Simulation summary

When AlInPAs (space group P3m1) is calculated with BLYP, the volume is 26.1 Å³ per atom.